## hexagonal Cl₉Cs₃Ti₂ (space group P6₃/mmc, hexagonal)
r2SCAN+U+rVV10 results
mean Bader basin volume (Cs): 35.9 Å³
mean Bader basin volume (Ti): 9.4 Å³
mean Bader basin volume (Cl): 30.7 Å³

## monoclinic Rb₃Se₆Sr₂U (space group C2/m, monoclinic)
r2SCAN+rVV10 results
mean electron effective mass: 5.70 electron masses

## Mn2Ge (space group P-62m)
r²SCAN results
states at the Fermi level: 0.44 per eV per atom

## monoclinic F₂FeNaO₆P₂ (space group P2₁/c, monoclinic)
r2SCAN+U results
mean Bader charge (Na): 0.91 e
mean Bader charge (Fe): 2.09 e
mean Bader charge (P): 3.91 e
mean Bader charge (O): -1.52 e
mean Bader charge (F): -0.84 e